Calculated properties

r²SCAN+rVV10 predicts that Ca₂CuSi in R3m has an EFG Vzz (Cu) of 7.75 ×10²¹ V/m², an EFG asymmetry parameter η at the Cu site of 0.00, a modulus of the copper nuclear quadrupole coupling e²Qq/h of 41.2 MHz, a highest-frequency Cu NQR line of 20.6 MHz, an EFG Vzz (Si) of 1.57 ×10²¹ V/m² and an EFG asymmetry parameter η at the Si site of 0.00.

r2SCAN meta-GGA predicts that ordered Zr₂In₀.₅Al₀.₅N in P6̄m2 has an EFG Vzz (In) of -24.0 ×10²¹ V/m², an EFG asymmetry parameter η at the In site of 0.00, a modulus of the indium nuclear quadrupole coupling e²Qq/h of 448 MHz, a highest-frequency In NQR line of 74.7 MHz, an EFG Vzz (Al) of -4.92 ×10²¹ V/m² and an EFG asymmetry parameter η at the Al site of 0.00.

r²SCAN+rVV10 predicts that PtTaTe₂ in P2₁/c has an EFG Vzz (Ta) of -19.8 ×10²¹ V/m², an EFG asymmetry parameter η at the Ta site of 0.77, a modulus of the tantalum nuclear quadrupole coupling e²Qq/h of 1521 MHz and a highest-frequency Ta NQR line of 305 MHz.

r2SCAN meta-GGA predicts that IrPd₂Sc₄Sn in R3̄m has an EFG Vzz (Pd) of -1.60 ×10²¹ V/m², an EFG asymmetry parameter η at the Pd site of 0.00, a modulus of the palladium nuclear quadrupole coupling e²Qq/h of 25.5 MHz, a highest-frequency Pd NQR line of 7.66 MHz, an EFG Vzz (Sn) of -3.09 ×10²¹ V/m² and an EFG asymmetry parameter η at the Sn site of 0.00.

r2SCAN meta-GGA predicts that IrRhSc₂ in P4/mmm has an EFG Vzz (Sc) of -0.06 ×10²¹ V/m², an EFG asymmetry parameter η at the Sc site of 0.00, a modulus of the scandium nuclear quadrupole coupling e²Qq/h of 0.303 MHz, a highest-frequency Sc NQR line of 0.065 MHz, an EFG Vzz (Rh) of 0.37 ×10²¹ V/m² and an EFG asymmetry parameter η at the Rh site of 0.00.

r2SCAN meta-GGA gives BC₂Ta₄ in Cmcm an EFG Vzz (B) of 0.89 ×10²¹ V/m², an EFG asymmetry parameter η at the B site of 0.60, a modulus of the boron nuclear quadrupole coupling e²Qq/h of 0.875 MHz, a highest-frequency B NQR line of 0.463 MHz, an EFG Vzz (C) of -0.82 ×10²¹ V/m² and an EFG asymmetry parameter η at the C site of 0.16.

r²SCAN+rVV10 gives Cs₂RbTaTe₄ in I4̄2m an EFG Vzz (Te) of 3.28 ×10²¹ V/m² and an EFG asymmetry parameter η at the Te site of 0.19.

r2SCAN meta-GGA predicts that CGaTi₃ in Cmcm has an EFG Vzz (Ga) of 9.00 ×10²¹ V/m², an EFG asymmetry parameter η at the Ga site of 0.60, a modulus of the gallium nuclear quadrupole coupling e²Qq/h of 37.2 MHz, a highest-frequency Ga NQR line of 19.7 MHz, an EFG Vzz (C) of 0.28 ×10²¹ V/m² and an EFG asymmetry parameter η at the C site of 0.34.

r2SCAN meta-GGA predicts that AlGaTiZn in Pmmm has an EFG Vzz (Ti) of -0.60 ×10²¹ V/m², an EFG asymmetry parameter η at the Ti site of 0.11, a modulus of the titanium nuclear quadrupole coupling e²Qq/h of 3.59 MHz, a highest-frequency Ti NQR line of 0.768 MHz, an EFG Vzz (Zn) of 4.33 ×10²¹ V/m² and an EFG asymmetry parameter η at the Zn site of 0.50.

r2SCAN meta-GGA gives BaPtSn₂ in Cmcm an EFG Vzz (Ba) of 9.24 ×10²¹ V/m², an EFG asymmetry parameter η at the Ba site of 0.98, a modulus of the barium nuclear quadrupole coupling e²Qq/h of 52.7 MHz, a highest-frequency Ba NQR line of 30.3 MHz, an EFG Vzz (Sn) of 7.72 ×10²¹ V/m² and an EFG asymmetry parameter η at the Sn site of 0.29.

r2SCAN meta-GGA predicts that LiPuS₄Zr in Imma has an EFG Vzz (Li) of 0.02 ×10²¹ V/m², an EFG Vzz (Zr) of -3.20 ×10²¹ V/m², an EFG asymmetry parameter η at the Zr site of 0.40, a modulus of the zirconium nuclear quadrupole coupling e²Qq/h of 13.6 MHz and a highest-frequency Zr NQR line of 3.96 MHz.

r2SCAN meta-GGA predicts that MgTi2S4 in C2/m has an EFG Vzz (Mg) of -0.65 ×10²¹ V/m², an EFG asymmetry parameter η at the Mg site of 0.25, a modulus of the magnesium nuclear quadrupole coupling e²Qq/h of 3.13 MHz, a highest-frequency Mg NQR line of 0.928 MHz, an EFG Vzz (Ti) of -2.84 ×10²¹ V/m² and an EFG asymmetry parameter η at the Ti site of 0.05.

r2SCAN meta-GGA predicts that CaPtZn₃ in Cmcm has an EFG Vzz (Ca) of 2.29 ×10²¹ V/m², an EFG asymmetry parameter η at the Ca site of 0.11, a modulus of the calcium nuclear quadrupole coupling e²Qq/h of 2.26 MHz and a highest-frequency Ca NQR line of 0.484 MHz.

r²SCAN+rVV10 predicts that Rb2Ca2AsP in P4mm has an EFG Vzz (Ca) of 2.27 ×10²¹ V/m², an EFG asymmetry parameter η at the Ca site of 0.36, a modulus of the calcium nuclear quadrupole coupling e²Qq/h of 2.24 MHz, a highest-frequency Ca NQR line of 0.473 MHz, an EFG Vzz (As) of 3.43 ×10²¹ V/m² and an EFG asymmetry parameter η at the As site of 0.00.

r2SCAN meta-GGA predicts that Pt₃RhSn₄ in P2/m has an EFG Vzz (Rh) of -8.21 ×10²¹ V/m² and an EFG asymmetry parameter η at the Rh site of 0.13.

r²SCAN+rVV10 gives CsGeSbTe₃ in P2₁/m an EFG Vzz (Cs) of 5.87 ×10²¹ V/m², an EFG asymmetry parameter η at the Cs site of 1, a modulus of the cesium nuclear quadrupole coupling e²Qq/h of 0.487 MHz, a highest-frequency Cs NQR line of 0.093 MHz, an EFG Vzz (Ge) of -6.86 ×10²¹ V/m² and an EFG asymmetry parameter η at the Ge site of 0.22.